Calculations on the 189Os Mössbauer spectrum of RbAg2OsBr8 [P-1] with r²SCAN+rVV10 yield an Os quadrupole coupling constant of 11.12 mm/s, a principal component of the electric field gradient at the osmium site of 15.6 ×10²¹ V/m² and an EFG asymmetry parameter η at the Os site of 0.09.
Calculations on the In_Ge–Ga_Ge pair in Ge with DFT (r2SCAN) yield a minimum energy found with respect to the nearest pair for charge -2 and defect–defect distance 4.01 Å of -0.34 eV, a minimum energy found with respect to the nearest pair for charge -2 and defect–defect distance 4.71 Å of -0.41 eV and a minimum energy found with respect to the nearest pair for charge -2 and defect–defect distance 5.68 Å of -0.42 eV.
Calculations on Sr2PtIrO6 [#12] with DFT (r2SCAN) yield a principal component of the electric field gradient at the iridium site of -21.1 ×10²¹ V/m² and an EFG asymmetry parameter η at the Ir site of 0.03.
Calculations on RbCuPdSe5 [#11] with r²SCAN + SOC (remark: The undoped crystal's own electrons and holes change the coefficient by 10 μV/K or more up to 10¹⁸ per cm³ at 900 K, and the second set's often at heavier doping and lower temperature too. Those values hang on the gap, and on giving electrons and holes the same relaxation time. r2SCAN usually makes a gap too narrow) yield a Seebeck coefficient α without doping (second most conductive axis, T = 600 K) of 138 μV/K and a Seebeck coefficient α without doping (second most conductive axis, T = 900 K) of 116 μV/K.
With DFT (r2SCAN), we obtain for La4Mg3Fe [P4/mmm] a plasma energy of 2.52 eV, an rms band velocity at the Fermi level of 3.00 ×10⁵ m/s, a figure of merit ρ0λ of 26.0 ×10⁻¹⁶ Ω m², a minimum plasma frequency of 1.96 eV, an ωp,max of 2.76 eV and a product of resistivity and electron mean free path along the most favourable axis of 20.9 ×10⁻¹⁶ Ω m².
Calculations on Ag5CuCl8 [I-4] with DFT (r2SCAN) yield a T_Curie of 21 K, a mean-field transition temperature TMF of 25 K, a Curie–Weiss temperature of 25 K and a bandwidth of the spin-wave dispersion of 12 meV.
With r²SCAN + SOC, we obtain for Ti3Fe3Ge2Si [#189] an orbital contribution to the Ti magnetic moment with spins oriented along the a axis of -0.008 μ_B, an orbital contribution to the Fe magnetic moment with spins oriented along the a axis of 0.045 μ_B, an orbital contribution to the Si magnetic moment with spins oriented along the a axis of -0.002 μ_B, an orbital moment μL of Fe with magnetisation parallel to [120] of 0.043 μ_B and an orbital moment μL of Si with magnetisation parallel to [120] of 0.000 μ_B.
With r²SCAN + SOC, we obtain for Ir2MnGa [P4/mmm] a magnetocrystalline anisotropy coefficient of 5.91 MJ/m³ and a MCA energy of 2.0 meV per magnetic atom.
Calculations on the Sb_Ge defect in clinopyroxene CaZnGe2O6 (in the growth limit that most favours this defect) with r²SCAN with HSE06 band edges (remark: further charges may be stable) yield a ΔHf (EF = E_VBM + Eg/2) of 0.96 eV.
With DFT (r2SCAN), we obtain for Y3GeN [#63] a formation energy of -1.20 eV atom⁻¹.
Calculations on the 197Au Mössbauer effect in Ag4AuGa3 [#139] with DFT (r2SCAN) yield a QS(Au) of -0.78 mm/s, a principal component of the electric field gradient at the gold site of -7.37 ×10²¹ V/m² and an EFG asymmetry parameter η at the Au site of 0.00.
Calculations on Mg2PtIrO8 [#65] with DFT (r2SCAN) yield a principal component of the electric field gradient at the magnesium site of 0.26 ×10²¹ V/m², a principal component of the electric field gradient at the iridium site of -19.8 ×10²¹ V/m² and an EFG asymmetry parameter η at the Ir site of 0.10.
With r²SCAN+rVV10, we obtain for the tetragonal NbAs(001)/tetragonal Ca2ZnN2(001) interface a potential step due to the interface dipole of 2.85 eV.
With DFT (r2SCAN), we obtain for AgMnO3 [Im-3] a Curie–Weiss temperature of -61 K.
With r²SCAN + SOC, we obtain for VWAs4 [#8] an orbital magnetic moment of vanadium with spins along [0.71 0 1] of -0.024 μ_B and an orbital magnetic moment of tungsten with spins along [0.71 0 1] of -0.011 μ_B.
Calculations on MnTiTe3 [#148] with r²SCAN + SOC yield a Mn orbital magnetic moment (spin quantization axis along c) of 0.032 μ_B, a Ti orbital magnetic moment (spin quantization axis along c) of -0.012 μ_B and an orbital contribution to the Mn magnetic moment with spins oriented along the a axis of 0.037 μ_B.
With DFT (r2SCAN), we obtain for Zr3IrPtAuZn3 [#174] an unsigned quadrupole coupling constant (QCC) of Au of 277 MHz and a frequency of the uppermost Au NQR line of 138 MHz.
With r²SCAN + SOC, we obtain for K2FeO3 [C2/c] an orbital magnetic moment of iron with spins along [0.60 0 1] of 0.003 μ_B and a m_orb(Fe) for M ∥ b of 0.004 μ_B.
With DFT (r2SCAN), we obtain for La2IrPdGe4 [#38] a principal component of the electric field gradient at the iridium site of 4.23 ×10²¹ V/m², an EFG asymmetry parameter η at the Ir site of 0.69, an unsigned quadrupole coupling constant (QCC) of Ir of 83.4 MHz and a frequency of the uppermost Ir NQR line of 44.9 MHz.
With DFT (r2SCAN), we obtain for the 193Ir Mössbauer effect in In2IrO6 [#136] a QS(Ir) of -6.25 mm/s and a principal component of the electric field gradient at the iridium site of -38.7 ×10²¹ V/m².
With r²SCAN + SOC, we obtain for Mn2FeSi [#139] a Fe orbital magnetic moment (spin quantization axis along c) of 0.024 μ_B, a Si orbital magnetic moment (spin quantization axis along c) of 0.002 μ_B, an orbital contribution to the Fe magnetic moment with spins oriented along the a axis of 0.030 μ_B and an orbital contribution to the Si magnetic moment with spins oriented along the a axis of 0.000 μ_B.
With DFT (r2SCAN), we obtain for Ca2Ir3O8 [R-3m] an unsigned quadrupole coupling constant (QCC) of Ir of 274 MHz and a frequency of the uppermost Ir NQR line of 137 MHz.
Calculations on α-PbO2 [#60] with HSE06 + SOC yield an electrical conductivity per relaxation time σ/τ of the undoped material at 300 K of 0.028 ×10¹⁸ per Ω m s, an electrical conductivity per relaxation time σ/τ of the undoped material at 600 K of 0.79 ×10¹⁸ per Ω m s and an electrical conductivity per relaxation time σ/τ of the undoped material at 900 K of 2.9 ×10¹⁸ per Ω m s.
With DFT (r2SCAN), we obtain for the 193Ir Mössbauer spectrum of NaNd2IrO6 [P21/c] a QS(Ir) of 4.33 mm/s, a principal component of the electric field gradient at the iridium site of 28.0 ×10²¹ V/m² and an EFG asymmetry parameter η at the Ir site of 0.14.
With r²SCAN + SOC, we obtain for LaMnN3 [#2] an orbital magnetic moment of manganese with spins along [0.97 −0.07 1] of -0.003 μ_B and an orbital magnetic moment of manganese with spins along [1 −0.97 −0.17] of -0.001 μ_B.
Calculations on melilite-type Sm2Be2GeO7 with DFT (r2SCAN) yield a powder SHG coefficient of 0.28 pm/V, a largest nonlinear optical coefficient d with fundamental and second harmonic polarised in the same direction of 0.38 pm/V and a nonlinear optical Miller delta δM of 0.015 pm/V.
With r²SCAN with HSE06 band edges, we obtain for the Pb_Nb defect in Pb2NbO2(SeO3)2Cl [#4] (in the growth limit that most favours this defect) (remark: further charges may be stable) an energy of formation for net charge 0 with the electron chemical potential at the VBM of 3.15 eV and an energy of formation for net charge -1 with the electron chemical potential at the VBM of 4.21 eV.
With DFT (r2SCAN), we obtain for Sc2PtSb [Amm2] a principal component of the electric field gradient at the platinum site of -4.34 ×10²¹ V/m² and an EFG asymmetry parameter η at the Pt site of 0.49.
Calculations on p-type conduction in Bi2Ge3S6 [#12] with HSE06 + SOC yield a peak relaxation-time-normalized power factor at 300 K of 5.6 ×10¹⁰ W/(m K² s), a peak relaxation-time-normalized power factor at 600 K of 11 ×10¹⁰ W/(m K² s) and a peak relaxation-time-normalized power factor at 900 K of 15 ×10¹⁰ W/(m K² s).
With r²SCAN+rVV10 shifted to the HSE06 gap, we obtain for HgPoCl [#12] a direct absorption edge (α = 10 μm⁻¹) of 1.40 eV.
With DFT (r2SCAN), we obtain for KHgPdF6 [C2] an unsigned quadrupole coupling constant (QCC) of Hg of 186 MHz and a frequency of the uppermost Hg NQR line of 94.4 MHz.
With DFT (r2SCAN), we obtain for Fe5Al2 [#166] a lowest plasmon energy of 17.00 eV.